Calculated properties

NiPuC2(010) slab (space group #38), 4.5 Å slab
functional: rVV10
surface energy per unit area: 2.00 J/m^2